| Crystal | Space group | Theory | Remark | K2SeBr3Cl3–Rb2SeBr3Cl3 mixing energy (R-3m endmembers as reference) [meV/atom] |
|---|---|---|---|---|
| Br3Cl3KRbSe | R3m, rhombohedral | PBE+D3 | doubtful: it includes the strain energy of another functional's geometry | 0.772 |